Simulation summary

| crystal | space group | case | theory | remark | result |
|---|---|---|---|---|---|
| 4H-SiC (P63mc) doped with 7.6×10²⁰ cm⁻³ Sb (1.56% of the C sublattice) | - | ordered neutral h-site dopants, 4 Si neighbors, undoped-host lattice (r2SCAN), site sym. 3m, w/o SOC | HSE06 on r2SCAN geometries | not checked against measurements; another form is close in energy, and other methods may prefer it | zone-folding-corrected Fermi velocity ratio vF(doped)/vF(undoped band) 0.99; Bloch spectral weight of the unfolded band at the Fermi level EF 95 %; Sb contribution to the band at the Fermi level 3.2 %; band weight on replaced host atom (undoped, at FS) 0.3 % |
| NiSi(010) surface step CH₂NCH(ad) → CH₂NC(ad) + H(ad) (Ni/Si-terminated, cell edges b < a < c) | - | - | harmonic transition-state theory on RPBE//rev-vdW-DF2 | - | log10(kf/s⁻¹) at 200 °C 1.4; log10(kf/s⁻¹) at 300 °C 3.5; log10(kf/s⁻¹) at 400 °C 5.0; base-10 logarithm of the per-site reverse rate constant in s⁻¹ at 300 °C and unit coverages 5.5 |
| Si(100)-2×1 fully covered by H–Si–Si–OH dimers with the same orientation along the row | - | reaction O-H* + MoO2Cl2 → O-MoO2Cl* + HCl at a full inhibitor layer of (dimethylamino)trimethylsilane (bound by SiMe3(NMe2) + H* → SiC3H9* + C2H7N; 3.4 per nm²), less one molecule per cell,, 1.18 nm² surface unit cell, gas-phase pressure of 10 Pa | transition-state theory on rev-vdW-DF2//r2SCAN+rVV10 | not checked against measurements; an unconfirmed saddle; with estimated vibrations | common logarithm of the net per-site reaction rate in s⁻¹ at 250 °C, competition from other reactions ignored -2.4; common logarithm of the net per-site reaction rate in s⁻¹ at 400 °C, competition from other reactions ignored -2.1; common logarithm of the net per-site reaction rate in s⁻¹ at 550 °C, competition from other reactions ignored -1.9 |
| cation–anion codoped Pca2₁ HfO₂ (La on 3.12% of cation sites, F on 1.56% of anion sites) | - | relaxed lattice parameters and positions (zero stress), one Hf₃₁LaO₆₃F SQS, no configurational averaging | r2SCAN+rVV10 | - | mass per unit volume 10.373 g cm⁻³; effective IR-active phonon frequency 305 1/cm |
| hydrogen-covered silicon (001)-2×1 surface with a single subsurface phosphorus atom immediately under the reacting site | - | reaction SiH2(g) + H* → SiH3* (insertion in a surface bond) at a surface Si atom, lateral cell area of 2.36 nm² | r2SCAN+rVV10 | not checked against measurements; no saddle was found | energy barrier measured from the start of the path 0.00 eV |
| Pt2Si | I4/mmm | interstitial Pt, in an open site, not as a dumbbell, lowest such form found | PBEsol + dilute-defect thermodynamics | not checked against measurements | apparent defect formation energy at 300 °C, stoichiometric composition 2.48 eV; effective formation energy at 300 °C with 0.2 at.% excess Pt 1.83 eV; effective formation energy at 300 °C with 0.2 at.% excess Si 3.40 eV |
| gaseous ReF2⁺ | - | quintet, cation of: rhenium difluoride | ωB97X-D3(BJ) | - | center-to-ligand Re-F separation 1.800 Å; F-Re-F bond angle 128 deg |
| W(CO)₆/a-Si₃N₄ (4.3 NH₂ nm⁻², 4.3 NH nm⁻²) | - | adsorbed as the whole molecule, 0.86 per square nanometre | r2SCAN+rVV10 | one small patch, and a learned potential made the glass; the surface is metastable, as it has a lower form; at best metastable, as a reacted form is lower in r2SCAN+rVV10 | Q_Bader(adsorbate), net -0.04 e; adsorption-induced change in vacuum level, ΔE_vac 0.30 eV |
| a-In–Ga–Zn–O with cation ratio In:Ga:Zn = 2:1:1 | - | O atom (bonded to 3 In and 1 Ga; 2.92 Å from the defect) at an O vacancy (charge +2; the missing O was bonded to 2 In and 1 Ga; nearest metals In at 2.2 Å, Ga at 2.9 Å, Zn at 3.2 Å, In at 3.4 Å and Ga at 3.8 Å) | r²SCAN | not checked against measurements; a learned potential made the glass; without the cell's charged background, about 0.2 eV higher per unit of positive charge; with the core hole its sign may differ | initial-state ΔBE(O 1s) vs. the O mean in the defect-free film 0.43 eV; initial-state ΔBE(O 1s) vs. the same atom without the defect 0.04 eV |
| amorphous SiO₂ with a surface OH concentration of 4.1 × 10¹⁴ cm⁻² | - | etch step (*O)SiF3 + H2O(g) + H2O(g) → *OH + H2O(g) + SiF3(OH)(g) (H2O breaking the last Si-O back bond, with a second H2O as the proton's relay; once the site has reacted with 2 HF), initial coordination shell of the reacting Si: 3 F at 1.56, 1.57 and 1.57 Å plus 1 O at 1.60 Å, scissile bond 1.60 Å, supercell area 1.45 nm² | transition-state theory on HSE06-D3(BJ)//r2SCAN+rVV10 | r2SCAN+rVV10 missed its lab check on barriers; one patch of a glass that a learned potential made; one site of one small amorphous model; the products lie above the transition state; the surface is metastable, as it has a lower form | log10 of the rate constant in s⁻¹ for reaction from the adsorbed state at 25 °C 2.3; log10 of the rate constant in s⁻¹ for reaction from the adsorbed state at 250 °C 7.4; log10 of the rate constant in s⁻¹ for reaction from the adsorbed state at 600 °C 10.2 |
| tetragonal Mo₅Si₃ | I4/mcm, No. 140 | single-crystalline, specularity parameter p = 0, average over crystal orientations | RPBE + a Boltzmann size-effect model | not checked against measurements; its bulk resistivity comes from a calculation that missed its lab check | electrical resistivity as a 5 nm thin film at 295 K 64.2 uOhm cm; electrical resistivity as a 10 nm thin film at 295 K 55.9 uOhm cm; electrical resistivity as a 20 nm thin film at 295 K 51.8 uOhm cm; electrical resistivity as a 50 nm thin film at 295 K 49.6 uOhm cm |
| Al₃Sc | Pm3̄m, No. 221 | palladium diffusion via vacancies, substituting for Al, as a complex with a vacant Al site | PBEsol on r2SCAN geometries | not checked against measurements; activation energies built on it missed their lab check | 3D migration barrier 1.38 eV; maximum saddle-point energy of the dopant-moving jumps, with the lowest dopant–vacancy pair as zero 1.38 eV |